According to HISS, an O vacancy with added 2 F near the interface of amorphous ZrO2 on amorphous SiO2 (0.3 Å into the amorphous ZrO2 from interface 1) (remark: one site in one model; not checked against measurements) has a binding energy (positive if bound) relative to 2 free F atoms (charge 0 before and after) of 11.15 eV and a binding energy (positive if bound) relative to 2 free F atoms (Fermi level at the CBM of amorphous ZrO2) of 11.15 eV.
At the HSE06 on r2SCAN geometries level, an O atom (bonded to 4 In at 2.12 to 2.45 Å) in amorphous In2O3 (defect-free, melt-quenched sample 5) (remark: such values missed their lab check; a learned potential made the glass) shows a quadrupole coupling C_Q of ¹⁷O of -3.23 MHz.
At the DFT (r2SCAN) level, an O atom (bonded to 2 Ga at 1.75 to 1.79 Å) in amorphous ternary oxide containing gallium and zinc in a mole ratio of 5 to 1 (defect-free, melt-quenched sample 4) (remark: such values missed their lab check; a learned potential made the glass; the sign means little, as η is near 1) shows a quadrupole coupling C_Q of ¹⁷O of 4.56 MHz and a field-gradient asymmetry η of 0.94.
At the RPBE on rescaled rev-vdW-DF2 geometries level, one molybdenum atom incorporated on the silicon sublattice of TiSi at 5.0 Å below the Si/Ti-terminated (210) face (cell axes ordered b < c < a) (remark: the same calculation in rev-vdW-DF2 missed its lab check on pure metals) shows a substitution energy (Mo taken from solid Mo, Si returned to solid Si) of 2.72 eV.
At the hybrid DFT (HSE06) level, an In vacancy near the interface of In0.5Ga0.5As strained in-plane to the InP(001) lattice (depth 3.7 Å in InP from interface 1, 4 P nearest neighbours) (remark: one site in one model; one charge is only metastable; the defect moves or rebonds away from this site; not converged with the cell's size; this method missed its lab check) shows a vertical level above valence band of In0.5Ga0.5As (charge 0 to -1) of 0.91 eV, a relaxation energy after the vertical transition (charge 0 to -1) of 0.19 eV, a vertical level above valence band of In0.5Ga0.5As (charge -1 to 0) of 0.50 eV, a relaxation energy after the vertical transition (charge -1 to 0) of 0.21 eV and a mass-weighted displacement ΔQ between the charge states (0/-1) of 3.6 amu^½ Å.
According to r2SCAN on r2SCAN+rVV10 geometries, a W atom (in F4W; bonded to 4 F, and to 3 O of the surface) of the adsorbed product of the step WF5* → WF4* + F* (earlier: WF6 dissociates at its bond to F) on clean α-Al2O3(0001) surface (at a coverage of 0.73/nm²) (remark: the product may have lower forms) has a Bader charge of W (ground state) of 3.16 e.
According to DFT (PBEsol), Ga diffusion along the coincidence interface of Cu(111) with β-Si3N4(0001) (matched at 9:1 surface cells, rotated by 0°, Si3N4 strained by -0.3% and -0.3%) (remark: the same calculation in r2SCAN missed its lab check; an idealized interface) has an energy of the substitutional Ga above the most stable state of Ga there of 0.00 eV, an energy of the pair of substitutional Ga and a vacancy on Cu sites above the most stable state of Ga there of 0.77 eV and an energy of the Ga interstitial or interstitialcy above the most stable state of Ga there of 0.63 eV.
At the rev-vdW-DF2 level, solid Fe(C17H23)2 (C17H23 has SMILES CC(C)(C)c1c[c-](C(C)(C)C)c2ccccc12) (molecular crystal, space group P21/c, 4 formula units per primitive cell) (remark: this method missed its lab check on differences between like compounds; this functional's sublimation energies depend on the pseudopotentials) shows a static sublimation energy (no vibrations) of 149.7 kJ/mol, a sublimation enthalpy at 298 K (estimated as the static energy minus 2RT) of 144.8 kJ/mol, an energy to separate the crystal into unrelaxed molecules of 156.4 kJ/mol and an energy change of a free molecule on relaxing from its shape in the crystal of -6.6 kJ/mol.
At the r2SCAN+rVV10 level, Pca2₁ Hf0.5Zr0.5O2 with 12.5% Ce on the cation sites (biaxially strained (+2%) (111) film, single Hf14Zr14Ce4O64 SQS, coherent polarization reversal, O-crossing path through Pbcm (cation planes traversed)) (remark: not checked against measurements) shows a switching barrier of 157.1 meV per formula unit, an energy of the reversed state relative to the start, with the dopants left in place of -7.7 meV per formula unit, a spontaneous polarization (half the charge switched along c) of 74.6 μC/cm² and a spontaneous polarization (normal to the film) of 42.5 μC/cm².
At the PBE0-D3(BJ) on r2SCAN+rVV10 geometries level, one Ar atom in a-LaAlO3 (remark: not checked against measurements; a learned potential made the glass; in some cells one of the path's saddles is unconfirmed, so the barrier may be too low) shows a barrier to permeation (highest point of the easiest path through the glass, relative to the free gas, median over 5 cells) of 3.37 eV.
According to rev-vdW-DF2, atomic I adsorbed on Ru/Si-terminated CsCl-type RuSi(110) precovered with 16.5 Ru per nm² (in-plane cell area 0.97 nm²) (remark: this method missed its lab check on clean surfaces; the program warned about an electronic state) has an adsorption energy (negative if bound) of -3.74 eV and a change in adsorption energy from the clean surface (positive if weaker) of -1.01 eV.
According to HSE06 on r2SCAN geometries, a Zn atom (bonded to 5 O; 3.46 Å from the defect) at an O vacancy holding one H (charge -1; as H on metal; the missing O was bonded to 2 Ga and 1 Zn; nearest metals Zn at 1.7 Å, Ga at 1.7 Å, Ga at 2.1 Å, Zn at 3.4 Å and Ga at 3.5 Å) in amorphous Ga-Zn oxide (Ga:Zn = 1:1) (remark: such values missed their lab check; a learned potential made the glass; metals trap two of the electrons) has a quadrupole coupling C_Q of ⁶⁷Zn of 19.0 MHz.
According to r2SCAN+rVV10, the polar orthorhombic Pca21 phase of Hf0.5Zr0.5O2 with selenium on 1.56% of the anion sites (relaxed lattice parameters and positions (zero stress), one Hf16Zr16O63Se SQS, no configurational averaging) has a mean Born effective charge of Hf of 5.27 e, a mean Born effective charge of Zr of 5.32 e, a mean Born effective charge of O of -2.66 e and a mean Born effective charge of Se of -1.66 e.
According to rev-vdW-DF2, the band of the Co-S stretch of S bonded to C and three Co (mixed with the skeletal bend at S bonded to C and three Co; skeletal bend at Co bonded to 9 Co and S; the higher in wavenumber of 2 such; one mode per cell) at the reacting site after the step EtSH → SEt* + H* (EtSH dissociates at a bond to H) on bare (0001)-oriented Co (in-plane cell area of 0.8 nm²) (remark: the product may have lower forms) has a mean length of the stretching bonds of 2.192 Å.
At the r2SCAN+rVV10//rev-vdW-DF2 level, atomic H adsorbed on Ni-terminated δ-Ni2Si(100) (axes b < a < c) precovered with 2.9 PF3 per nm² (1.05 nm² cell) (remark: the same calculation in rev-vdW-DF2 missed its lab check on clean surfaces) shows a formation energy (against H2(g)) of -0.39 eV and a change in adsorption energy from the clean surface (positive if weaker) of -0.05 eV.
At the RPBE//r2SCAN+rVV10 level, hydroxylated monoclinic HfO2(001) with a bridging OH coverage of 7.6 per nm², in which 1.9 OH per nm² have been replaced by Br (surface area of 1.05 nm² per cell) shows a shift of the vacuum level from the unmodified surface (against the potential deep in the slab) of 0.44 eV.
According to r2SCAN+rVV10, Pca2₁ HfO2 with 6.25% Y on cation sites and 3.12% H on anion sites (stress-free, single Hf30Y2O62H2 special quasirandom structure, lowest-barrier path found without constraints for polarization reversal in 32 formula units) (remark: not checked against measurements) has a switching barrier of 46.9 meV per formula unit.
According to HISS, the Cl_O defect in a-In-Zn-O (In/Zn = 1/2) (O site, first shell in the undefected cell: 2 Zn at 1.96, 2.03 Å + 2 In at 2.06, 2.46 Å) (remark: a learned potential made the glass; not checked against measurements; one site in one model; includes a lasting rearrangement of the glass) has a Fermi level, counted upwards from the conduction band minimum, at which the ion takes two electrons and parts into a neutral O vacancy and a distant ion (charge +1) of 0.19 eV.
At the r2SCAN+rVV10 level, a gain peak (mostly the O-H stretch of OH bonded to Si; the lower in wavenumber of 2 such) in the infrared difference spectrum (after less before, reacting groups only, field normal to the surface, 20 cm-1 line width) of the step O-H* + O-Ru(C5H5)* → (O)2Ru* + CpH (earlier: RuCp2 binds at O-H and loses Cp as CpH) on amorphous SiO2 with a surface OH density of 4.1 nm⁻² (in-plane cell area of 1.5 nm²) (remark: not checked against measurements; one small patch, and a learned potential made the glass; the product may have lower forms) shows an infrared intensity gained (per cell, as that of one line of the same height) of 11 km/mol.
According to rev-vdW-DF2, HCO/Ru(10-15) with 1.8 EtCp nm⁻² preadsorbed (in-plane cell area 1.69 nm²) has a net Bader charge on the adsorbate of -0.59 e, a work function change on adsorption of 0.10 eV and a highest harmonic wavenumber of the adsorbate of 2699 cm-1.
At the DFT (r2SCAN) level, an O atom (bonded to 1 Ga and 3 Zn at 1.92 to 2.12 Å) in amorphous ternary oxide containing gallium and zinc in a mole ratio of 2 to 1 (defect-free, melt-quenched sample 5) (remark: such values missed their lab check; a learned potential made the glass) shows a quadrupole coupling C_Q of ¹⁷O of -1.34 MHz and a field-gradient asymmetry η of 0.65.
According to r2SCAN on r2SCAN+rVV10 geometries, an N atom (in a molecule with no bond to the surface; bonded to H, C and Si; one of 2 alike) of intact adsorbed SiH2(NHtBu)2 on (0001)-oriented β-Si3N4 with surface concentrations of 6.0 × 10¹⁴ NH2/cm² and 6.0 × 10¹⁴ NH/cm² (at a coverage of 0.67/nm²) has a Bader charge of N (ground state) of -1.61 e, a Bader charge of N (with the core hole, counting its charge) of -1.41 e, an adsorbate's gain of Bader electrons with the core hole (which overstates the charge transfer) of 0.08 and a range of the initial-state N 1s shifts over the like atoms (highest less lowest) of 0.06 eV.
At the HSE06 on r2SCAN geometries level, a recoiling C atom in SiC in P6_3mc, #186 (polytype 4H, site: one of the inequivalent positions, coordination: 4 Si, cell: 192 atoms at 0 K, recoil direction: [0.01 0.04 -0.05 1], angle to bonded-neighbor direction: 69°, impact parameter: 0.1 Å to Si lying 3.1 Å ahead, recoil energy: 67.5 eV, one run) (remark: not checked against measurements) shows an energy stored in the relaxed damage of 5.77 eV.
According to B3LYP-D4/C-PCM, the aqueous cleavage of the Si-O bond of Si(OH)2-O in the ring Si(OH)2O(SiH2O)2 (a cluster model of strained SiO2) by HF with H3PO4 (3 further explicit waters, etchant at 1 mol/L, its parts already together, associative path) (remark: this method missed its lab check) has a Gibbs energy rise at 25 °C (between the two points that set ωB97M-V's barrier) of 44.9 kJ/mol.
At the transition-state theory on RPBE with r2SCAN+rVV10's prefactor level, a single Mg adatom at an A-type step on Mg(0001) (remark: the same calculation in r2SCAN+rVV10 missed its lab check on barriers; only a scale, as the barrier is under 3 kT) shows a rate per path of hopping on the terrace (25 °C) of 3.4e+11 s⁻¹, a rate per path of hopping on the terrace (100 °C) of 4.3e+11 s⁻¹, a rate per path of hopping on the terrace (250 °C) of 5.7e+11 s⁻¹ and a rate per path of hopping on the terrace (400 °C) of 6.6e+11 s⁻¹.
According to DFT (r2SCAN), H_i defect in amorphous In-La oxide, cation ratio In:La = 5:1 (H attached to In at a distance of 1.90 Å, q = -1, no O closer to H than the one at 2.65 Å) (remark: a learned potential made the glass; this method's wavenumbers just missed their lab check) has a highest harmonic wavenumber of H of 1256 cm-1 and a Bader charge of H of -0.52 e.
At the r2SCAN+rVV10 level, monoclinic (P21/c) Hf0.5Zr0.5O2 with Tb on 6.25% of the cation sites and compensating vacancies on 1.56% of the O sites (stress-free, one quasi-random Hf15Zr15Tb2O63 cell) shows an effective coordination number of O of 3.4 and a mean bond length of O of 2.138 Å.
According to DD-PBE0 on HSE06 geometries, the O_As–H_i pair in GaAs (gallium arsenide) (charge +1, spin 1/2, about Cs symmetry, nucleus: Ga with 4 As at 2.45 to 2.46 Å, 3.95 Å from the atom with the most spin) (remark: this charge is never the stable one; the isotropic part lacks core polarization) has an isotropic ⁶⁹Ga hyperfine coupling a of 87.5 MHz and an axial ⁶⁹Ga hyperfine coupling b (A∥ = a + 2b) of 5.40 MHz.
At the rev-vdW-DF2 level, the reaction Mo((CH3)3CN)2Cl2* → Mo((CH3)3CN)2Cl* + Cl* on Mo(110) precovered with 2.3 (CH3)3CN per nm² (in-plane cell area 1.75 nm²) (remark: this method missed its lab check on clean surfaces' barriers; the saddle has no imaginary mode on a rigid slab; the clean surface's value is doubtful) shows an energy of the transition state less that on the clean surface, both relative to the gas of 2.15 eV.
At the r2SCAN ΔSCF level, an In atom (neighbours O at 2.00, 2.13 and 2.15 Å; H at 1.73 Å; nearest metal Zn at 3.29 Å; 1.73 Å from the defect) at an O vacancy with one H 3.5 Å away (charge -1; as H on metal; the missing O was bonded to 3 In and 1 Zn; the metals nearest to the vacant site are Zn at 1.5 Å, Zn at 1.7 Å, Zn at 1.8 Å, Zn at 2.4 Å and Zn at 3.2 Å) in amorphous InGaZnO4 (remark: not checked against measurements; a learned potential made the glass; metals trap two of the electrons, and in HSE06 such forms are almost never as stable as charge +1; includes a lasting rearrangement of the glass; without the cell's charged background, about 0.2 eV higher per unit of positive charge) shows a core-level In 3d binding-energy shift (relative to its element's mean in the defect-free film) of -0.14 eV.
According to HSE06 on r2SCAN+rVV10 geometries, Hf0.5Zr0.5O2 with the monoclinic P21/c structure, Lu acceptors on 6.25% of the cation sublattice, O-site vacancies (1.56%) providing charge compensation (epitaxial constraint: polar phase (001), biaxial strain +2%, orientation of lowest energy for this phase, 1 SQS, Hf15Zr15Lu2O63) (remark: not checked against measurements) has a highest filled level relative to the polar Pca21 film's (aligned at the anions) of 0.09 eV and a lowest empty level relative to the polar Pca21 film's (aligned at the anions) of 0.12 eV.
According to rev-vdW-DF2 with spin-orbit coupling, a bilayer of GaSe-type Ga2SSe (S-Ga-Ga-Se from the bottom) on GaSe in AbbA BaaB stacking (sites lettered from the bottom, anions in capitals, strained to a common lattice) (remark: not checked against measurements) has a valence band maximum relative to the vacuum above (at 0.14 of the way from Γ to K) of -5.575 eV, a share of the valence band maximum on layer 1 from the bottom of 65 %, a share of the valence band maximum on layer 2 from the bottom of 35 %, a conduction band minimum relative to the vacuum above (at Γ) of -4.195 eV, a share of the conduction band minimum on layer 1 from the bottom of 14 % and a share of the conduction band minimum on layer 2 from the bottom of 86 %.